Simulation summary

We ran r²SCAN-D4/SMD//B3LYP-D4 on the aqueous cleavage of the Si-Ge bond of Si(OSiH3)3-GeH3 (a cluster model of SiGe under its native oxide) by HF (3 further explicit waters, etchant at 1 mol/L, associative path) (remark: this method missed its lab check; ωB97M-V's barriers for Ge and SiGe are far above those from measured etch rates) and found that its free energy of activation ΔG_act (25 °C, max. rise from reactants or any prior minimum) is 73.1 kJ mol⁻¹ and its log10 of the Eyring rate constant per bond (s⁻¹) at 25 °C and 1 M etchant is 0.0.

We ran LC-ωPBE-D3(BJ)/SMD//B3LYP-D4 on neutral hydrolysis of the P–O bond in PO(OH)₂-OSi(OH)₃ (a cluster model of phosphosilicate glass) in aqueous solution (in pure water, 3 extra waters treated explicitly, direct reaction without adduct formation, not the most favorable pathway found) (remark: this method missed its lab check) and found that its free energy of activation ΔG_act (25 °C, max. rise from reactants or any prior minimum) is 159.3 kJ mol⁻¹.

We ran LC-ωPBE-D3(BJ)/SMD//B3LYP-D4 on H₂SO₄-assisted hydrolysis of the Si–O bond in the SiO₂ cluster model Si(OSiH₃)₂(OH)-OSiH₃ in aqueous solution (associative reaction path, 1 M etchant as a preformed complex, 3 added explicit waters) (remark: this method missed its lab check) and found that its free energy of activation ΔG_act (25 °C, max. rise from reactants or any prior minimum) is 74.2 kJ mol⁻¹ and its log10 of the per-bond transition state theory rate in s⁻¹ at 25 °C with 1 M preformed etchant complex is -0.2.

When Si–N bond cleavage by HF together with H₃O⁺ in the silicon nitride cluster model Si(NH₂)₃-NH₂ in aqueous solution (with 3 extra waters treated explicitly, 1 mol L⁻¹ preassembled etchant, via an associative path other than the lowest path identified) is calculated with r²SCAN-D4/SMD//B3LYP-D4 (remark: this method missed its lab check; ωB97M-V's Si-N barriers are far below those from measured etch rates), the free energy of activation ΔG_act (25 °C, max. rise from reactants or any prior minimum) is 34.9 kJ mol⁻¹.

When the aqueous cleavage of the Si-O bond of Si(OH)3-OC2H5 (a cluster model of deposited SiO2) by HF2⁻ (1 M etchant, 3 more waters treated explicitly, associative channel) is calculated with ωB97M-V/SMD//B3LYP-D4 (remark: this method missed its lab check), the free energy of activation ΔG_act (25 °C, max. rise from reactants or any prior minimum) is 46.9 kJ mol⁻¹, the log10 of the Eyring rate constant per bond (s⁻¹) at 25 °C and 1 M etchant is 4.6 and the decimal logarithm of the second-order Eyring rate coefficient per bond in dm³ mol⁻¹ s⁻¹ at 25 °C and infinite dilution is 4.6.

We ran r²SCAN-D4/SMD//B3LYP-D4 on the aqueous cleavage of the Si-O bond of Si(CH2SiH3)(OH)2-OSiH3 (a cluster model of a low-k film or a silane's monolayer) by acid hydrolysis with H3O⁺ (1 M etchant, 3 more waters treated explicitly, direct channel with no intermediate adduct, distinct from the lowest-lying path found) (remark: this method missed its lab check; probably too high, as the hydronium must stay beside the bond) and found that its free energy of activation ΔG_act (25 °C, max. rise from reactants or any prior minimum) is 95.4 kJ mol⁻¹.

We ran r²SCAN-D4/SMD//B3LYP-D4 on Si–C acid hydrolysis by H₃O⁺(aq) in SiC or SiCO modeled as a Si(OH)₃-CH₂SiH₃ cluster (dissociative reaction path, 1 M etchant, 2 added explicit waters) (remark: this method missed its lab check; probably too high, as the hydronium must stay beside the bond) and found that its free energy of activation ΔG_act (25 °C, max. rise from reactants or any prior minimum) is 135.8 kJ mol⁻¹ and its log10 of the Eyring rate constant per bond (s⁻¹) at 25 °C and 1 M etchant is -11.0.

We ran PBE0-D3(BJ)/SMD//B3LYP-D4 on HF-assisted hydrolysis of the Si-Br bond of SiH₂(SiH₃)-Br (cluster model of halogen-etched Si) in water (1 M etchant, 3 more waters treated explicitly, associative channel) (remark: this method missed its lab check; rough, as its top isn't a saddle) and found that its Gibbs free energy barrier at 25 °C (largest rise from the reactants or any preceding minimum, including off-path minima) is 39.1 kJ mol⁻¹ and its log10 of the Eyring rate constant per bond (s⁻¹) at 25 °C and 1 M etchant is 5.9.

When the reaction in water in which HO₂⁻ oxidizes the Si-H bond of Si(GeH₃)(SiH₃)₂-H (a molecular model of SiGe) (explicit solvation by 3 further H2O, 1 mol/L etchant, a pathway other than the lowest identified, oxidation proceeding in one step) is calculated with ωB97M-V/C-PCM//B3LYP-D4 (remark: this method missed its lab check; probably too high, as this functional overestimates saddles with a long O-O bond), the free energy of activation ΔG_act (25 °C, max. rise from reactants or any prior minimum) is 96.2 kJ mol⁻¹.

We ran LC-ωPBE-D3(BJ)/SMD//B3LYP-D4 on aqueous Si-C bond breaking with water as the reactant (Si(OH)₃-C(SiH₃)₃ cluster for SiC or SiCO) (associative mechanism in pure water, 3 extra explicit H2O, alternative to the lowest-energy path found) (remark: this method missed its lab check) and found that its free energy of activation ΔG_act (25 °C, max. rise from reactants or any prior minimum) is 135.1 kJ mol⁻¹.

We ran LC-ωPBE-D3(BJ)/SMD//B3LYP-D4 on the aqueous cleavage of the Si-O bond of SiF3-OAs(OH)2 (a cluster model of arsenic-doped oxide) by acid hydrolysis with H3O⁺ (3 further explicit waters, etchant at 1 mol/L, associative path) (remark: this method missed its lab check; probably too high, as the hydronium must stay beside the bond) and found that its free energy of activation ΔG_act (25 °C, max. rise from reactants or any prior minimum) is 56.6 kJ mol⁻¹ and its log10 of the Eyring rate constant per bond (s⁻¹) at 25 °C and 1 M etchant is 2.9.

We ran ωB97M-V/SMD//B3LYP-D4 on the aqueous-phase reaction of HF₂⁻ and NH₄⁺ with the silicon cluster model Si(SiH₃)₂(OH)-SiH₃ that breaks the Si–Si bond (with 3 extra waters treated explicitly, 1 mol L⁻¹ preassembled etchant, via an associative path other than the lowest path identified) (remark: this method missed its lab check; rough, as a constrained structure stands in for a saddle) and found that its free energy of activation ΔG_act (25 °C, max. rise from reactants or any prior minimum) is 88.1 kJ mol⁻¹.

When SiH(SiH₃)₂-H + NH₃ (Si-H cleavage in water, Si cluster model) (3 more waters included explicitly, 1 mol dm⁻³ etchant, proceeds directly with no adduct) is calculated with DLPNO-CCSD(T)/CBS//B3LYP-D4 plus ωB97M-V/SMD solvation (remark: this method missed its lab check; rough, as its top isn't a saddle), the free energy of activation ΔG_act (25 °C, max. rise from reactants or any prior minimum) is 178.3 kJ mol⁻¹ and the log10 of the Eyring rate constant per bond (s⁻¹) at 25 °C and 1 M etchant is -18.5.

We ran r²SCAN-D4/SMD//B3LYP-D4 on the aqueous cleavage of the Si-O bond of Si(OH)2-O in the ring Si(OH)2O(SiH2O)4 (a cluster model of SiO2) by H3PO4 (1 M etchant, 3 more waters treated explicitly, associative channel) (remark: this method missed its lab check) and found that its free energy of activation ΔG_act (25 °C, max. rise from reactants or any prior minimum) is 61.3 kJ mol⁻¹ and its log10 of the Eyring rate constant per bond (s⁻¹) at 25 °C and 1 M etchant is 2.1.

When the aqueous oxidation of the Ge-H bond of Ge(GeH3)3-H (a cluster model of germanium) by H2O2 (3 further explicit waters, etchant at 1 mol/L, one-step oxidation) is calculated with PBE0-D3(BJ)/SMD//B3LYP-D4 (remark: this method missed its lab check; B3LYP-D4 and ωB97M-V disagree, so the saddle may be misplaced; ωB97M-V's barriers for Ge and SiGe are far above those from measured etch rates), the free energy of activation ΔG_act (25 °C, max. rise from reactants or any prior minimum) is 116.6 kJ mol⁻¹ and the log10 of the Eyring rate constant per bond (s⁻¹) at 25 °C and 1 M etchant is -7.6.

We ran LC-ωPBE-D3(BJ)/SMD//B3LYP-D4 on Si-Si cleavage by aqueous HF/HCl in silicon modeled as the SiH₂(SiH₃)-SiH₃ cluster (with 3 extra waters treated explicitly, 1 mol L⁻¹ preassembled etchant, direct pathway involving no adduct) (remark: this method missed its lab check) and found that its free energy of activation ΔG_act (25 °C, max. rise from reactants or any prior minimum) is 145.0 kJ mol⁻¹ and its log10 of the per-bond transition state theory rate in s⁻¹ at 25 °C with 1 M preformed etchant complex is -12.6.